Computed values

Calculations on cyclo[C(CH₂)CHCHCHCH]* + O* → cyclo[C(CH)CHCHCHCH]* + OH* on Ru(0001) with optB88-vdW//rev-vdW-DF2 (remark: not checked against measurements) yield an energy of reaction with all species adsorbed separately of 1.00 eV.
Calculations on the elementary step MoO(NH)Cl₃* → MoOCl₃* + NH* on the Mo/N termination of β-Mo₂N(001) with optB88-vdW//rev-vdW-DF2 (remark: this method puts whole depositions too far uphill) yield an energy of reaction with all species adsorbed separately of -0.70 eV.
Calculations on *CH₂CH + *O → *C₂H₂ + *OH on Mo(321) with rev-vdW-DF2 (remark: not checked against measurements) yield an energy of reaction with all species adsorbed separately of -0.14 eV.
Calculations on the reaction C2H2* → CHC* + H* on Si-terminated PtSi(011) (axes b < a < c) with optB88-vdW//rev-vdW-DF2 (remark: not checked against measurements) yield an energy of reaction with all species adsorbed separately of 0.59 eV.
Calculations on H loss from CH₃NH₂* to give CH₃NH* and H* on the Si-terminated (10-11) facet of hexagonal-phase MoSi₂ with r2SCAN+rVV10//rev-vdW-DF2 (remark: not checked against measurements) yield an energy of reaction with all species adsorbed separately of -0.64 eV.
Calculations on the reaction pyridine → C5H5N(H)* (in which the surface's O-H bond parts, with what it took from the surface in brackets) on amorphous TiO₂ surface with an OH density of 4.1 nm⁻² (1.46 nm² cell) with HSE06-D3(BJ)//r2SCAN+rVV10 (remark: not checked against measurements; one patch of a glass that a learned potential made) yield a final-state energy with products adsorbed, relative to reactants at infinite separation of -1.61 eV.
Calculations on the reaction Ti(CH3CH(CH3)O)3(NH2)* + H* → Ti(CH3CH(CH3)O)2(NH2)* + CH3CH(CH3)OH* on N/Ti-terminated TiN(100) with rev-vdW-DF2 (remark: this method puts whole depositions too far uphill) yield an energy of reaction with all species adsorbed separately of 1.58 eV.
Calculations on the reaction HfI2* → HfI* + I* on Si-terminated HfSi(210) (axes b < c < a) with r2SCAN+rVV10//rev-vdW-DF2 (remark: this method puts whole depositions too far uphill) yield an energy of reaction with all species adsorbed separately of 1.16 eV.
With HSE06-D3(BJ)//r2SCAN+rVV10, we obtain for the reaction O-H* + CoCp2 → O-Co(C5H5)* + CpH (CoCp2 = bis(cyclopentadienyl)cobalt) at a full inhibitor layer of acetic acid (bound by AcOH + OH* → C2H3O2* + H2O; 3.4 per nm²) on amorphous SiO2 with 4.1 OH per nm² (1.45 nm² cell) (remark: not checked against measurements; one patch of a glass that a learned potential made; the slab has a lower form) a final-state energy with products adsorbed, relative to reactants at infinite separation of 0.79 eV and a ΔE, separated reactants → separated products of 0.83 eV.
Calculations on the reaction [C6H5N]H* + Ta(NMe2)5 → [C6H5N]Ta(NMe2)4* + HNMe2 (Ta(NMe2)5 = pentakis(dimethylamido)tantalum) at a full inhibitor layer of aniline (bound by aniline → C6H6N* + ½ H2; 2.0 per nm²) on bare W(110) (1.48 nm² cell) with optB88-vdW//r2SCAN+rVV10 (remark: not checked against measurements) yield a final-state energy with products adsorbed, relative to reactants at infinite separation of -0.82 eV and a ΔE, separated reactants → separated products of -0.72 eV.
With rev-vdW-DF2//r2SCAN+rVV10, we obtain for the etch step *NbCl4 + *Cl → NbCl5(g) (the Nb is an adatom, and takes Cl from the terrace) on Nb(110) with its terrace covered by 4.9 Cl per nm² (1.23 nm² cell) (remark: not checked against measurements) a net reaction energy after product desorption of 5.69 eV.
Calculations on SiH₂OCH(CH₂N(CH₃)₂)(CH₃)_ad → SiHOCH(CH₂N(CH₃)₂)(CH₃)_ad + H_ad on NiSi₂(111) (Si termination) with r2SCAN+rVV10//rev-vdW-DF2 (remark: not checked against measurements) yield an energy of reaction with all species adsorbed separately of 0.20 eV.
Calculations on *CH₃CH(CH₃)NC(CH₃)NC(CH₂)CH₃ + *O → *CH₃CH(CH₃)NC(CH₃)NC(CH₂)CH₂ + *OH on Cu(111) with r2SCAN+rVV10//rev-vdW-DF2 (remark: not checked against measurements) yield an energy of reaction with all species adsorbed separately of -0.37 eV.
Calculations on the elementary step cyclo[CH₂CH₂CHCHCH₂CHCHCH]* → cyclo[CCH₂CH₂CHCHCHCH₂CH]* + H* on the Al/Ir-terminated IrAl(110) surface with RPBE//rev-vdW-DF2 (remark: not checked against measurements) yield an energy of reaction with all species adsorbed separately of -0.17 eV.
Calculations on CH₃NH* dissociation to CH₃* + NH* on Al₃Ti(110)-Al with rev-vdW-DF2 (remark: not checked against measurements) yield an energy of reaction with all species adsorbed separately of -0.40 eV.
Calculations on the reaction SiF* → F* + Si* on Rh(111) with r2SCAN+rVV10//rev-vdW-DF2 (remark: not checked against measurements; the slab's lower magnetic state isn't used) yield an energy of reaction with all species adsorbed separately of 1.74 eV.
With RPBE//rev-vdW-DF2, we obtain for the elementary step cyclo[C(CH₂CH₃)CH₂CH₂CH₂CH]* → cyclo[C(CH₂CH₃)CH₂CH₂CHCH]* + H* on the Al/Co-terminated CoAl(110) surface (remark: not checked against measurements) an energy of reaction with all species adsorbed separately of -0.26 eV.
With rev-vdW-DF2, we obtain for formation of TiI₃* and H₂* from TiHI₃* and H* on Al-terminated γ-TiAl(110) (remark: this method puts whole depositions too far uphill) an energy of reaction with all species adsorbed separately of 1.00 eV.
With r2SCAN+rVV10, we obtain for the reaction Si-H* + Si2Cl6 → Si-Cl* + SiH(SiCl3)Cl2 on Si(100)-2×1:H, with a single H on every dimer atom (1.18 nm² cell) (remark: not checked against measurements) a final-state energy with products adsorbed, relative to reactants at infinite separation of -0.34 eV, a ΔE, separated reactants → separated products of 0.04 eV and a ΔE_des (gaseous product) of 0.38 eV.
Calculations on the reaction Ta((CH3)3CNH)(NH2)* + H* → Ta(NH2)* + (CH3)3CNH2* on N-terminated ε-TaN(10-11) with optB88-vdW//rev-vdW-DF2 (remark: this method puts whole depositions too far uphill) yield an energy of reaction with all species adsorbed separately of 1.18 eV.
With rev-vdW-DF2, we obtain for dissociation of adsorbed SiClF₂ into SiF₂* and Cl* on Si-terminated Mo₅Si₃(110) (remark: not checked against measurements) an energy of reaction with all species adsorbed separately of -0.63 eV.
Calculations on the reaction Si-CH3 + H2S → Si-SH + CH4 of one molecule with one Si-CH3 bond in hydrogenated amorphous silicon carbonitride (SiCN:H) with 39% H (modelled as Si36N22C28H54) (at one 1.88 Å bond picked for a low transition state, with the attacked Si bonded to 1 N and 3 C, and the leaving C to 3 H and 1 Si at angles of 106°, 112° and 116° to the bond) with r2SCAN+rVV10 (remark: this method missed its lab check on reaction energies; the glass is a bond-switching model) yield a net reaction energy (zero at infinitely separated molecule and glass, byproduct evolved as free gas, exothermic negative) of -0.85 eV.
With rev-vdW-DF2, we obtain for the surface reaction SiClN(CH₃)₂_ads → N(CH₃)₂_ads + SiCl_ads at the Co/Si-terminated (100) surface of CoSi (remark: not checked against measurements) an energy of reaction with all species adsorbed separately of 0.15 eV.
With rev-vdW-DF2//r2SCAN+rVV10, we obtain for the etch step (*Si)SiCl3 → *SiCl + SiCl2(g) (SiCl2 leaving; once the site has reacted with 2 HCl) on Si0.5Ge0.5(100)-(2×1), with one Cl on each dimer atom (1.22 nm² cell) (remark: not checked against measurements; includes the strain of a crowded layer; one random arrangement of the alloy) a ΔE_rxn (to adsorbed products) of 0.81 eV.